DFT results

Within PBEsol, delafossite CuRhO2 (R-3m) ((0001) biaxial strain, ε = +1.6%) is found to have an elastic strain energy of 3.212 meV per atom and an average in-plane stress (tensile positive) of 3.162 GPa. Within PBEsol, B1 PbS ((001) biaxial strain, ε = +1.2%) is found to have an elastic strain energy of 3.434 meV per atom and an average in-plane stress (tensile positive) of 1.787 GPa. 2H-SiC (P63mc) (-2.25% biaxial strain in the (10-10) plane, other dimensions held) was studied in GFN1-xTB (tight binding), where its elastic strain energy equals 19.25 meV per atom and its average in-plane stress (tensile positive) equals -12.67 GPa. Within PET-OMAD-S (machine-learned potential), D022 VAl3 (+4.5% strain along the [110] axis, no transverse cell relaxation) is found to have an elastic strain energy of 21.58 meV per atom and an axial stress under uniaxial loading (tensile positive) of 10.31 GPa. Zn2SSe (P3m1) ((0001) biaxial strain, ε = -0.8%) was studied in SevenNet-0 (machine-learned potential), where its elastic strain energy equals 1.056 meV per atom and its average in-plane stress (tensile positive) equals -0.974 GPa. Within PET-MAD-S 1.6+D3(BJ) (machine-learned potential), hexagonal Li3P ((11-20) biaxial strain, ε = -1%) is found to have an elastic strain energy of 1.083 meV per atom and an average in-plane stress (tensile positive) of -1.244 GPa. fluorite-type SrCl2 (Fm-3m) ((001) biaxial strain, ε = +2%) was studied in PBEsol, where its elastic strain energy equals 3.997 meV per atom and its average in-plane stress (tensile positive) equals 1.562 GPa. the aluminum arsenide AlAs (-3% strain along the [111] axis, no transverse cell relaxation) was studied in PET-OMat-S (machine-learned potential), where its elastic strain energy equals 9.163 meV per atom and its axial stress under uniaxial loading (tensile positive) equals -4.228 GPa. Within PBEsol, half-Heusler LiAlSi ((110) biaxial strain, ε = +2%) is found to have an elastic strain energy of 6.293 meV per atom and an average in-plane stress (tensile positive) of 2.874 GPa. Within Tersoff (force field), SiGe (P-3m1) (uniaxial strain ∥ [0001]: +3.6%) is found to have an elastic strain energy of 13.19 meV per atom and an axial stress under uniaxial loading (tensile positive) of 5.474 GPa. Within PBEsol, zinc-blende CdTe (F-43m) (+1% biaxial strain in the (001) plane) is found to have an elastic strain energy of 0.701 meV per atom and an average in-plane stress (tensile positive) of 0.394 GPa. Within PET-MAD-S 1.6 (machine-learned potential), GaBP2 (R3m) (uniaxial strain ∥ [11-20]: +1.5%) is found to have an elastic strain energy of 1.905 meV per atom and an axial stress under uniaxial loading (tensile positive) of 2.647 GPa. Within LDA, Al2PSb (P-4m2) (-1.2% uniaxial strain along [110]) is found to have an elastic strain energy of 0.778 meV per atom and an axial stress under uniaxial loading (tensile positive) of -0.857 GPa. the scandium indium nitride ScInN2 (R3m) (uniaxial strain ∥ [11-20]: +0.75%) was studied in PET-OMat-S (machine-learned potential), where its elastic strain energy equals 0.396 meV per atom and its axial stress under uniaxial loading (tensile positive) equals 1.081 GPa. Within PBE, ZnO (F-43m) (-0.75% biaxial strain in the (001) plane) is found to have an elastic strain energy of 0.472 meV per atom and an average in-plane stress (tensile positive) of -0.872 GPa. Within PBEsol+D3(BJ), Al2BAs3 (I-4m2) (-1.5% (110) biaxial strain, out-of-plane dimension fixed) is found to have an elastic strain energy of 5.554 meV per atom and an average in-plane stress (tensile positive) of -3.265 GPa. the gallium antimonide GaSb ((001) biaxial strain, ε = +2.4%) was studied in PBE+D3, where its elastic strain energy equals 7.584 meV per atom and its average in-plane stress (tensile positive) equals 1.756 GPa. Within PET-OMat-S (machine-learned potential), cristobalite-type BPO4 (I-4) ((001) biaxial strain, ε = +1.5%) is found to have an elastic strain energy of 1.384 meV per atom and an average in-plane stress (tensile positive) of 1.320 GPa. Ca3PCl3 (Pm-3m) (-1.5% biaxial strain in the (001) plane) was studied in PBEsol, where its elastic strain energy equals 4.649 meV per atom and its average in-plane stress (tensile positive) equals -1.881 GPa. Within MACE-MPA-0 (machine-learned potential), YNi2B2C (I4/mmm) ((001) biaxial strain, ε = -1%) is found to have an elastic strain energy of 2.151 meV per atom and an average in-plane stress (tensile positive) of -3.245 GPa. Within CHGNet 0.3.0 (machine-learned potential), AuIn2 (Fm-3m) (-3% biaxial strain in the (001) plane, other dimensions held) is found to have an elastic strain energy of 13.87 meV per atom and an average in-plane stress (tensile positive) of -3.349 GPa. Within PBE, diamond (C) (+2% (001) biaxial strain, out-of-plane dimension fixed) is found to have an elastic strain energy of 15.99 meV per atom and an average in-plane stress (tensile positive) of 21.71 GPa. B1 NaF (uniaxial strain ∥ [111]: -1%) was studied in PBE+D3, where its elastic strain energy equals 0.232 meV per atom and its axial stress under uniaxial loading (tensile positive) equals -0.574 GPa. BaAlGeH (P3m1) (+1% biaxial strain in the (0001) plane) was studied in BLYP, where its elastic strain energy equals 1.562 meV per atom and its average in-plane stress (tensile positive) equals 1.091 GPa. cristobalite-type BAsO4 (I-4) (+1.5% (001) biaxial strain, out-of-plane dimension fixed) was studied in PBEsol, where its elastic strain energy equals 1.357 meV per atom and its average in-plane stress (tensile positive) equals 1.473 GPa. zinc-blende BN ((110) biaxial strain, ε = -1%) was studied in PET-MAD-S 1.6 (machine-learned potential), where its elastic strain energy equals 3.683 meV per atom and its average in-plane stress (tensile positive) equals -10.19 GPa. Within PET-OMat-S (machine-learned potential), wurtzite ZnS (P63mc) (-2% uniaxial strain along [0001]) is found to have an elastic strain energy of 3.211 meV per atom and an axial stress under uniaxial loading (tensile positive) of -2.469 GPa. alpha-alane (AlH3) (+1.5% (0001) biaxial strain, out-of-plane dimension fixed) was studied in PBEsol, where its elastic strain energy equals 0.820 meV per atom. Within PBEsol, hexagonal close-packed Ag ((0001) biaxial strain, ε = +1%) (remark: doubtful) is found to have an elastic strain energy of 1.796 meV per atom. gahnite (ZnAl2O4) (uniaxial strain ∥ [001]: +1.6%) was studied in PET-OMat-S (machine-learned potential), where its elastic strain energy equals 1.440 meV per atom and its axial stress under uniaxial loading (tensile positive) equals 2.939 GPa. Within MEAM (force field), PtCu3 (Pm-3m) (+1.5% biaxial strain in the (111) plane) is found to have an elastic strain energy of 4.306 meV per atom and an average in-plane stress (tensile positive) of 3.458 GPa. the indium gallium nitride InGaN2 (R3m) (uniaxial strain ∥ [0001]: -0.5%) was studied in PBE+D3, where its elastic strain energy equals 0.338 meV per atom and its axial stress under uniaxial loading (tensile positive) equals -1.293 GPa.